Computed values

## MnP-type nickel germanide(001) surface, 11.5 Å film
DFT-PBEsol results
mean density of states in a window of roughly ±0.2 eV centred on E_F: 0.460 states/eV per atom

## Ti5AlPb2(100) surface [I4/mcm], 10.6 Å film
DFT-PBEsol results
mean density of states in a window of roughly ±0.2 eV centred on E_F: 1.321 states/eV per atom

## Co2Si3(0001) surface [P-3m1], 13.9 Å film
DFT (LDA) results
mean density of states in a window of roughly ±0.2 eV centred on E_F: 0.526 states/eV per atom
spin polarisation near the Fermi level: 2.00 %
maximum atom-resolved spin moment: 0.262 μB

## SrCaAuAg [F-43m]
DFT-HSE06 results
mean density of states in a window of roughly ±0.2 eV centred on E_F: 0.602 states/eV per atom
mean Fermi speed: 7.228 10⁵ m/s

## PtSnV2Se8 [C2/m], 2D form, 1 layer
r2SCAN+D3(BJ) results
mean density of states in a window of roughly ±0.2 eV centred on E_F: 0.275 states/eV per atom
spin polarisation near the Fermi level: 72.29 %
maximum atom-resolved spin moment: 1.327 μB

## Fe3Ga2 [R-3m], (10-11) surface, 13.5 Å film
DFT-r2SCAN results
mean density of states in a window of roughly ±0.2 eV centred on E_F: 0.463 states/eV per atom
spin polarisation near the Fermi level: -38.01 %
maximum atom-resolved spin moment: 2.957 μB

## Ni2AgSn4 [R-3m]
DFT-r2SCAN results
mean density of states in a window of roughly ±0.2 eV centred on E_F: 0.339 states/eV per atom

## Mg8Ag6Sn(0001) surface [R-3], 11.2 Å film
DFT-PBEsol results
remark: doubtful
mean density of states in a window of roughly ±0.2 eV centred on E_F: 0.342 states/eV per atom

## Pd3As2(010) surface [Ibam], 5.1 Å film
DFT-r2SCAN results
mean density of states in a window of roughly ±0.2 eV centred on E_F: 0.522 states/eV per atom

## Mo2N (dimolybdenum nitride) [Pmmn], (100) face, 4.3 Å film
DFT-r2SCAN results
mean density of states in a window of roughly ±0.2 eV centred on E_F: 0.540 states/eV per atom

## Nb2CN [P3m1]
DFT-PBEsol results
mean density of states in a window of roughly ±0.2 eV centred on E_F: 0.358 states/eV per atom

## WTi2VC4(010) surface [C2/m], 4.5 Å film
HSEsol results
mean density of states in a window of roughly ±0.2 eV centred on E_F: 0.269 states/eV per atom

## SrAu2ZnSn [I-4m2]
SG4 results
mean density of states in a window of roughly ±0.2 eV centred on E_F: 0.495 states/eV per atom

## WSnS2Te2 [Cm], 2D form, 3 layers
DFT-HSE06 results
mean density of states in a window of roughly ±0.2 eV centred on E_F: 0.274 states/eV per atom

## Y4SnTe4 [C2/m]
DFT-HSE06 results
mean density of states in a window of roughly ±0.2 eV centred on E_F: 0.043 states/eV per atom

## SrCd2Ge2(100) surface [I4/mmm], 8.9 Å film
HISS results
mean density of states in a window of roughly ±0.2 eV centred on E_F: 0.299 states/eV per atom

## hexagonal FeNiGe(11-20) surface, 8.0 Å film
DFT-PBEsol results
remark: not the ground state
mean density of states in a window of roughly ±0.2 eV centred on E_F: 0.974 states/eV per atom
spin polarisation near the Fermi level: -55.39 %
maximum atom-resolved spin moment: 2.423 μB

## BaPdAgZn [R3m], (11-20) surface, 9.0 Å film
r2SCAN+D3(BJ)-ATM results
remark: doubtful
mean density of states in a window of roughly ±0.2 eV centred on E_F: 0.357 states/eV per atom

## TiAu, (100) film, about 14 Å thick, with Cu for the outermost Au
vdW-DF results
mean density of states in a window of roughly ±0.2 eV centred on E_F: 1.096 states/eV per atom
spin polarisation near the Fermi level: 8.80 %
maximum atom-resolved spin moment: 1.266 μB

## ScCoH3(100) surface [Cmcm], 5.2 Å film
DFT (LDA) results
mean density of states in a window of roughly ±0.2 eV centred on E_F: 0.425 states/eV per atom
spin polarisation near the Fermi level: 10.96 %
maximum atom-resolved spin moment: 0.680 μB

## CdHg2Te3(110) surface [F222], 7.5 Å film
DFT (LDA) results
mean density of states in a window of roughly ±0.2 eV centred on E_F: 0.203 states/eV per atom

## HfIrAl2(010) surface [Cmcm], 19.1 Å film
DFT-r2SCAN results
mean density of states in a window of roughly ±0.2 eV centred on E_F: 0.314 states/eV per atom

## Pd3Te2 [Cmcm], (110) surface, 3.7 Å film
DFT-r2SCAN results
remark: doubtful
mean density of states in a window of roughly ±0.2 eV centred on E_F: 0.556 states/eV per atom

## Cu4Zn3Al2 [P-3m1], (10-10) surface, 3.6 Å film
DFT-HSE06 results
mean density of states in a window of roughly ±0.2 eV centred on E_F: 0.336 states/eV per atom